At the PBEsol level, GaAl₃N₄ (space group P4̄3m) (at a pressure of 12 GPa) shows an a of 4.330 angstrom, a density ρ of 4.227 g/cm³, a mean distance to the closest neighbouring atom of 1.869 angstrom, a smallest first-neighbour distance of gallium of 1.915 angstrom, a maximum distance from Ga to its first-shell neighbors of 1.915 angstrom and a volume strain ε_V of -5.283 %.